Relaxed structures from a DFT study of N on O's site next to Zn on In's site in In2O3 (Ia-3); on the In site with 6 O at a mean 2.19 Å

They can include metastable forms, forms that only their symmetry keeps from distorting, and reference structures, such as a clean host or a free molecule. Many lattices were held, and may come from another functional. Learned potentials proposed many of the starting structures, and made any amorphous part.

A supercell with the defect (63 In, 1 N, 95 O and 1 Zn atoms, charge -1, net moment 1 μB), relaxed in HSE06:
160
Lattice="0 -10.157 -10.157 0 -10.157 10.157 -10.157 0 10.157" pbc="T T T"
In -2.192 -10.153 -7.612
O -0.958 -11.569 -6.425
O -1.415 -8.815 -6.042
In -2.531 -12.342 -5.084
In -5.078 -10.158 -5.076
O -1.415 -13.888 -4.109
O -3.663 -8.811 -4.11
O -4.114 -11.577 -3.735
O -1.362 -11.119 -3.684
O -0.972 -6.498 -3.729
In -2.198 -15.24 -2.533
In -2.88 -10.157 -2.542
In -2.193 -5.083 -2.534
In -0.005 -17.774 -2.187
In -5.078 -12.697 -2.193
O -3.751 -14.271 -1.421
O -6.424 -11.128 -1.423
O -1.361 -9.169 -1.43
O -1.003 -13.853 -1.334
O -4.116 -8.737 -1.347
O -0.968 -3.653 -1.341
O -1.423 -16.597 -0.964
O -3.657 -11.504 -0.972
O -1.412 -6.421 -0.973
In -0.002 -15.235 0.012
In -2.537 -13.045 0.005
In -7.618 -12.352 -0.001
In -5.072 -10.158 -0.005
In -2.53 -7.963 -0.009
In -2.545 -2.88 -0.009
In -0.002 -0.002 0.002
O -3.659 -16.583 0.973
O -1.443 -11.509 0.997
O -6.496 -8.815 0.959
O -3.652 -6.422 0.964
O -1.424 -1.346 0.967
O -0.974 -18.898 1.346
O -4.113 -13.82 1.346
O -6.045 -11.578 1.338
O -0.96 -8.744 1.334
O -4.104 -3.658 1.344
O -1.344 -14.271 1.437
O -8.81 -11.129 1.414
O -3.73 -9.183 1.416
O -6.418 -6.051 1.421
O -1.343 -4.108 1.417
In -5.074 -7.617 2.189
In -0.001 -2.538 2.194
In -2.886 -15.239 2.543
In -7.269 -10.152 2.533
In -2.193 -10.163 2.536
In -2.881 -5.076 2.537
In -5.08 -12.695 2.886
In -10.153 -7.627 2.892
In -5.079 -2.536 2.878
O -8.807 -9.189 3.64
O -4.112 -16.658 3.737
O -1.344 -16.209 3.661
O -6.426 -14.259 3.662
O -9.184 -13.808 3.732
O -3.739 -11.124 3.659
O -6.044 -8.731 3.72
O -4.103 -6.495 3.731
O -1.34 -6.048 3.654
O -6.419 -4.105 3.656
O -3.734 -0.969 3.656
O -0.976 -11.58 3.754
O -3.659 -13.892 4.111
O -6.498 -11.496 4.097
O -1.419 -8.811 4.099
O -8.732 -6.421 4.107
O -3.653 -3.73 4.107
In -2.534 -17.432 5.082
In -5.084 -15.23 5.082
In -7.624 -13.01 5.098
In -2.544 -12.35 5.084
In -10.117 -10.154 5.113
In -0.005 -10.154 5.082
In -5.086 -10.15 5.084
In -7.615 -7.97 5.091
In -2.535 -7.271 5.077
In -10.156 -5.085 5.086
In -5.075 -5.071 5.077
In -7.619 -2.885 5.08
O -3.635 -8.814 6.047
O -6.499 -6.402 6.041
O -6.501 -16.578 6.051
O -1.423 -13.892 6.052
O -8.703 -11.47 6.096
O -6.05 -13.812 6.423
O -4.109 -11.576 6.421
O -9.168 -8.709 6.393
O -0.97 -6.499 6.422
O -6.05 -3.651 6.422
O -6.427 -19.343 6.502
O -3.737 -16.206 6.5
O -8.809 -14.284 6.479
O -1.343 -11.126 6.508
O -6.398 -9.164 6.48
O -3.733 -6.047 6.496
O -8.813 -4.106 6.508
In -5.08 -17.773 7.272
In -10.148 -12.691 7.252
In -0.002 -12.697 7.272
In -5.086 -7.623 7.263
In -7.276 -15.226 7.621
In -2.889 -10.157 7.619
Zn -7.843 -10.068 7.55
In -7.271 -5.081 7.618
In -10.125 -7.653 7.946
In -5.118 -12.665 7.965
O -8.814 -16.204 8.739
O -3.735 -14.256 8.73
O -6.472 -11.099 8.701
O -1.346 -9.196 8.739
O -8.811 -6.05 8.733
O -6.052 -16.658 8.811
O -4.111 -8.731 8.81
O -6.048 -6.503 8.811
O -9.187 -1.421 8.812
N -9.309 -11.753 8.942
O -8.712 -8.846 9.143
O -8.738 -18.971 9.19
O -6.488 -13.9 9.195
O -3.674 -11.495 9.186
O -6.505 -3.735 9.187
In -10.137 -10.158 10.139
In -5.124 -10.152 10.125
In -7.629 -7.305 10.135
In -7.618 -17.428 10.158
In -5.074 -15.234 10.151
In -7.625 -12.349 10.151
In -2.548 -7.974 10.16
In -10.154 -5.087 10.151
In -5.085 -5.084 10.158
O -6.507 -8.814 11.141
O -8.736 -3.736 11.125
O -8.732 -13.914 11.16
O -9.188 -16.673 11.5
O -6.054 -11.583 11.493
O -9.184 -6.504 11.496
O -3.745 -9.197 11.571
O -6.428 -6.057 11.573
O -8.825 -11.125 11.66
In -5.081 -7.624 12.35
In -10.154 -12.693 12.364
In -7.963 -15.241 12.702
In -7.276 -10.162 12.708
In -7.959 -5.077 12.694
In -10.152 -7.623 13.034
O -8.811 -9.175 13.836
O -9.189 -13.815 13.912
O -6.048 -8.737 13.898
O -6.493 -11.503 14.272
O -8.734 -6.42 14.259
In -7.62 -7.958 15.24
In -10.153 -5.078 15.231
O -8.735 -11.498 16.206
O -9.192 -8.734 16.587
In -7.966 -10.156 17.777
